In2AlSb2As (Imm2, No. 44), (100) facet, 6.6 Å thick layer by PET-OMat-S (machine-learned potential) -> surface energy per unit area 0.43 J m-2
MgBe2As2 (P-3m1, No. 164), (11-20) facet, 15.1 Å thick layer by LDA (remark: doubtful: it includes the strain energy of another functional's geometry) -> surface energy per unit area 0.89 J m-2
ordered In0.8Ga0.2Sb (R3m, No. 160), (11-20) facet, 4.6 Å thick layer by PBE -> surface energy per unit area 0.29 J m-2
ordered SnS0.5Te0.5 (Cm, No. 8), (010) facet, 6.4 Å thick layer by PBEsol -> surface energy per unit area 0.43 J m-2
ordered Na2S0.5Se0.5 (P4/mmm, No. 123), (101) facet, 15.3 Å thick layer by r²SCAN -> surface energy per unit area 0.28 J m-2
orthorhombic MgSiN2 (Pna21, No. 33), (100) facet, 13.2 Å thick layer by PBE+D3 (remark: doubtful: it includes the strain energy of another functional's geometry) -> surface energy per unit area 2.33 J m-2
Co3Si (P63/mmc, No. 194), (0001) facet, 5.9 Å thick layer by r2SCAN+rVV10 -> surface energy per unit area 2.73 J m-2
cubic SrSi2, (001) facet, 4.9 Å thick layer by WC -> surface energy per unit area 0.95 J m-2
TlBi (F-43m, No. 216), (110) facet, 9.7 Å thick layer by PBEsol+D3 (remark: doubtful: it includes the strain energy of another functional's geometry) -> surface energy per unit area 0.40 J m-2
Zr2N (P42/mnm, No. 136), (001) facet, 6.6 Å thick layer by PBEsol -> surface energy per unit area 2.45 J m-2
Cd5S2Se2Te (I-4m2, No. 119), (100) facet, 8.6 Å thick layer by r2SCAN+rVV10 (remark: doubtful: it includes the strain energy of another functional's geometry) -> surface energy per unit area 0.46 J m-2
TiNbO4 (I-4m2, No. 119), (100) facet, 3.9 Å thick layer by PBE -> surface energy per unit area 0.48 J m-2
BiCuSeO (P4/nmm, No. 129), (100) facet, 4.0 Å thick layer by PBEsol (remark: doubtful: it includes the strain energy of another functional's geometry) -> surface energy per unit area 0.44 J m-2
TiIrO4 (Cmmm), (010) surface, 9.8 Å film by PBE -> surface energy per unit area 0.84 J m-2
ordered ZnSe0.2Te0.8 (R3m, No. 160), (11-20) facet, 8.5 Å thick layer by PET-MAD-S 1.6 (machine-learned potential) -> surface energy per unit area 0.34 J m-2
FeCu3 (P4/mmm, No. 123), (110) facet, 5.4 Å thick layer by EAM (force field) -> surface energy per unit area 1.55 J m-2